DFT results

rev-vdW-DF2 gives the reaction CH3CH2OH* → CH3CH2O* + H* on Ru(0001) precovered with 2.9 CH2CHCH2 per nm² (1.02 nm² cell) (remark: this method missed its lab check on clean surfaces' barriers; any barrier to entering the layer is left out) a saddle-point energy with respect to the gaseous reactant of -0.12 eV.